Simulation summary

Q: What does r2SCAN meta-GGA give for Ti₃V₂Zn [P4/mmm, No. 123]?
A: The interband imaginary permittivity ε″ at 3 eV is 19 and the interband imaginary permittivity ε″ at 5 eV is 7.3.

Q: What does r2SCAN+rVV10 give for C₈H₉N₃O₂S₂ [P-1, No. 2]?
A: The CBM effective mass is 10.00 m₀.

Task: estimate the r2SCAN meta-GGA result for Y4PtIn [F-43m].
Answer: stiffness coefficient c11 104 GPa, stiffness coefficient c12 47.5 GPa and stiffness coefficient c44 29.2 GPa

Q: What does r2SCAN+rVV10 shifted to the HSE06 gap give for Rb₃InP₂ [P-1, No. 2]?
A: The long-wavelength refractive index is 2.47, the clamped-ion dielectric permittivity ε(∞) is 6.11, the real part of the complex refractive index at 589 nm is 2.78, the birefringence in the long-wavelength limit is 0.278, the birefringence at a wavelength of 589 nm is 0.524 and the E_onset (direct absorption, α = 1/μm) is 1.43 eV.

Q: What does r2SCAN meta-GGA give for Y₂RhCu [P4/mmm, No. 123]?
A: The CIE 1976 lightness is 73, the CIELAB red-green coordinate a* is 9, the CIE 1976 b* coordinate is 4 and the chroma C* is 10.

Task: estimate the HSE06 hybrid DFT result for CsPu₂O₈ [P1, No. 1].
Answer: theoretical min. direct gap 2.35 eV

Q: What does r2SCAN meta-GGA give for Ca₃Co₄Ga₂ [C2/m, No. 12]?
A: The m(Ga) is -0.05 Bohr magnetons.

Q: What does r2SCAN meta-GGA give for Li₅ReO₅ [C2/m, No. 12]?
A: The m*_h,b is 2.2 m₀ and the effective hole mass 26° away from the [101] direction is 3.1 m₀.

Q: What does r2SCAN+U give for Ba₂GdMoO₆ [C2/m, No. 12]?
A: The G is 64.8 GPa, the elastic modulus (E) is 168 GPa, the transverse contraction ratio is 0.30, the volumetric mass density is 6.83 g/cm3, the modulus of hydrostatic compression is 139 GPa and the A_U is 0.62.

Q: What does r2SCAN meta-GGA give for BaNi₂InSn [P4/nmm, No. 129]?
A: The average volume of barium atoms by Bader partitioning is 25.5 Å3, the average volume of nickel atoms by Bader partitioning is 18.5 Å3, the average volume of indium atoms by Bader partitioning is 23.6 Å3 and the average volume of tin atoms by Bader partitioning is 25.2 Å3.

Q: What does r2SCAN meta-GGA give for HfTiMnRh [P4mm]?
A: The CIE 1976 lightness is 78, the CIELAB red-green coordinate a* is 1, the CIE 1976 b* coordinate is -3 and the chroma C* is 3.

Task: estimate the r2SCAN meta-GGA result for ErCoC [P42/mmc].
Answer: ΔH_f -0.4 eV/atom

Task: estimate the r2SCAN + SOC result for Ti₅VMn₆ [Immm, No. 71].
Answer: orbital moment of V for c-axis magnetisation -0.022 Bohr magnetons and m_orb(V) for M ∥ b -0.022 Bohr magnetons

Task: estimate the r2SCAN meta-GGA result for SrCuIn [C2/m, No. 12].
Answer: intensity reflection coefficient at 450 nm 52 %, intensity reflection coefficient at 550 nm 55 %, intensity reflection coefficient at 633 nm 66 % and intensity reflection coefficient at 650 nm 67 %

Task: estimate the r2SCAN+rVV10 result for BaPdTe [P63/mmc].
Answer: Te 5p electron count per atom (filled states) 5.0 and normalized first moment of the occupied Te 5p projected density of states about the VBM -3.83 eV

Q: What does r2SCAN meta-GGA give for L12 MnPt₃ [Pm-3m, No. 221]?
A: The principal EFG component V_zz at the Mn site is 0.00 ×10²¹ V/m².

Task: estimate the r2SCAN meta-GGA result for BaMgPt [P4/nmm, No. 129].
Answer: λ_dip (reflectance) 460 nm and dip reflectance 39 %

Task: estimate the r2SCAN meta-GGA result for MgNiRh₄Ga₂ [P4/mmm, No. 123].
Answer: G 98.9 GPa, elastic modulus (E) 254 GPa, transverse contraction ratio 0.28, volumetric mass density 9.81 g/cm3, modulus of hydrostatic compression 196 GPa and A_U 0.20

Task: estimate the r2SCAN meta-GGA result for TmIr₂ [Fd-3m, No. 227].
Answer: ΔH_f -0.9 eV/atom

Task: estimate the r2SCAN meta-GGA result for HfRh₃Ge₂ [P6₃/mmc, No. 194].
Answer: λ_dip (reflectance) 450 nm and dip reflectance 44 %

Task: estimate the r2SCAN meta-GGA result for ThCr2Si2-type YIr₂Si₂.
Answer: ε_1 at 633 nm 3.4 and imaginary part of the dielectric function at 633 nm 15

Task: estimate the r2SCAN meta-GGA result for ordered Ba₁.₅Sr₁.₅MoN₄ [P2₁2₁2₁, No. 19].
Answer: energy above hull (E_hull) 0.0 meV atom⁻¹, cohesive energy E_c 4.94 eV/atom and volumetric mass density 5.16 g/cm3

Task: estimate the r2SCAN+U result for Pu2Cl3F2 [C2/m].
Answer: principal EFG component V_zz at the F site -3.14 ×10²¹ V/m² and F-site field-gradient asymmetry parameter 0.34

Task: estimate the r2SCAN meta-GGA result for InGa4Sn2 [C2/c].
Answer: principal EFG component V_zz at the In site -20.5 ×10²¹ V/m², In-site field-gradient asymmetry parameter 0.35, magnitude of C_Q(In) 383 MHz, highest ν_NQR(In) 63.2 MHz, principal EFG component V_zz at the Sn site 14.0 ×10²¹ V/m² and Sn-site field-gradient asymmetry parameter 0.81

Q: What does r2SCAN+U+rVV10 give for Cr₃TeI₇ [P3m1, No. 156]?
A: The theoretical band gap is 0.7 eV.

Q: What does r2SCAN meta-GGA give for La2CuRhO6 [R-3]?
A: The m_n* parallel to the (001) plane is 4.2 m₀ and the electron m* (∥ c) is 4.9 m₀.

Q: What does r2SCAN meta-GGA give for Sc₆P₂S [P2₁/c, No. 14]?
A: The CIE 1976 lightness is 67, the CIELAB red-green coordinate a* is 1, the CIE 1976 b* coordinate is 4 and the chroma C* is 5.

Q: What does HSE06 hybrid DFT give for Cs2AgF4 [Cmce]?
A: The highest Ag on-site moment magnitude within atom-centered spheres is 0.61 Bohr magnetons.

Task: estimate the r2SCAN meta-GGA result for Ca₆CuZn₅ [Cmmm, No. 65].
Answer: ΔH_f -0.2 eV/atom

Task: estimate the r2SCAN meta-GGA result for La₅GdN₆ [P1, No. 1].
Answer: electron DOS mass m_de 1.5 m₀, electron effective density of states (Nc) at 300 K 4.4e+19 cm^-3, energy distance to the next-lowest conduction band with the same spin orientation 0.36 eV, ΔE from CBM to opposite-spin CBM 0.02 eV, m_h* 0.74 m₀ and hole DOS effective mass 0.92 m₀

Task: estimate the r2SCAN meta-GGA result for Ti2Mo [Pnma].
Answer: ΔH_f 0.0 eV/atom

Q: What does r2SCAN meta-GGA give for NbV₂W₂ [R-3m, No. 166]?
A: The maximum ρλ over the transport axes is 7.62 ×10⁻¹⁶ Ω m².